First-principles data

compound; symmetry; case; method; remark; result
MgAlGeN3; Cc; -; G0W0 from r2SCAN; -; calculated band gap by G0W0 5.12 eV
potassium metavanadate (120) surface; Pbcm; -; DFT (r2SCAN); -; ionization energy 7.17 eV
Na2Sc6S9; P-31m; -; DFT (r2SCAN); -; bulk modulus 54 GPa
WSiO5; P4/n; -; DFT (r2SCAN); -; "density 5.77 g/cm³; energy above competing phases 25 meV/atom; cohesive energy 6.43 eV/atom"
SiC; P21/c; -; DFT (r2SCAN); -; magnetic moment 0.00 μB per atom
MgNiIr; Cmcm; -; DFT (r2SCAN); -; "density 10.61 g/cm³; energy above competing phases -23 meV/atom; cohesive energy 4.81 eV/atom; states at Fermi level 0.69 per eV per atom"
Bi4Ru3O12; I-43d; -; DFT (r2SCAN); -; "density 7.33 g/cm³; energy above competing phases 330 meV/atom; cohesive energy 4.18 eV/atom"
Na2FeAlO4; I-4; -; r2SCAN+U; -; formation energy -2.30 eV per atom
ScInTe2; R-3m; H_i center; DFT (r2SCAN); -; "binding energy of one added H atom -0.86 eV; volume that one added H atom takes up 15.7 Å³; change of the cell's net moment with one H atom added 0.00 μB"
CaFeO2; R-3m; -; DFT (r2SCAN); -; "density 4.60 g/cm³; energy above competing phases 159 meV/atom; cohesive energy 5.30 eV/atom"
SrCe2O4; P63/mmc; -; DFT (r2SCAN); -; volume 16.3 Å³ per atom
Ba2Pd3PtTl2In2; P-4m2; (112) surface; RPBE; on (112), C next to Pt, O to Ba and In; "barrier to splitting gaseous CO2 in RPBE 0.58 eV; barrier to splitting adsorbed CO2 in RPBE 1.14 eV; transition-state energy for splitting CO2 in RPBE 0.58 eV"
ordered Hf0.5Zr0.5Se1.5S0.5; P3m1; -; the study of doping limits (r2SCAN+rVV10, against HSE06's band edges); -; n-type doping limit below the conduction-band bottom -0.96 eV
skippenite (Bi2TeSe2); R-3m; -; HSE06+D3; with spin-orbit coupling; energy above competing phases 43 meV/atom
SnSi2P3; P4/m; -; DFT (r2SCAN); -; "density 2.45 g/cm³; energy above competing phases 58 meV/atom; cohesive energy 3.87 eV/atom"
NiAs-type magnesium telluride (11-24) surface; -; -; DFT (r2SCAN); -; surface energy 0.41 J/m²
PbZn4SnO4; P1; -; r2SCAN+rVV10; -; "density 7.07 g/cm³; energy above competing phases 100 meV/atom; cohesive energy 3.70 eV/atom; states at Fermi level 0.12 per eV per atom"
Fe3As; Pm-3n; elements: metals; DFT (r2SCAN); -; energy of the cheapest swap of two unlike atoms 0.96 eV
Ca3Cd2O5; C2/m; H_i center; the study of a defect in DD-RSH-CAM (with r2SCAN+rVV10's lattice and size correction); -; "defect's acceptor level by DD-RSH-CAM, above the valence-band top 4.21 eV; defect's deepest level by DD-RSH-CAM, from the nearer band edge 0.02 eV; interstitial hydrogen's donor level below the conduction-band bottom, by DD-RSH-CAM 0.02 eV; formation energy of interstitial H⁺ at the valence-band top, from H2 gas, by DD-RSH-CAM -1.88 eV"
SbO(PO4); C2/c; -; r2SCAN+rVV10; -; "density 4.49 g/cm³; energy above competing phases -106 meV/atom; cohesive energy 4.93 eV/atom"
ordered CdTe0.25Se0.25S0.5; I-42m; -; DD-RSH-CAM with spin-orbit coupling; -; calculated excess of the least direct gap over the band gap by DD-RSH-CAM 0.00 eV
Sn2Se3; Pnma; -; r2SCAN+rVV10; -; volume 27.0 Å³ per atom
BiAlO3; P21/c; -; a learned potential, on slabs that it relaxed and DFT didn't; -; "mean surface energy of the equilibrium shape, from slabs that a learned potential relaxed and DFT didn't 0.63 J/m²; share of the equilibrium shape on its main form of face, from slabs that a learned potential relaxed and DFT didn't 41 %; flatness of the equilibrium shape, from slabs that a learned potential relaxed and DFT didn't 1.2; elongation of the equilibrium shape, from slabs that a learned potential relaxed and DFT didn't 1.57; sphericity of the equilibrium shape, from slabs that a learned potential relaxed and DFT didn't 0.86"
4H-GaSb; P63mc; (21-30) surface; DFT (r2SCAN); -; surface energy 0.56 J/m²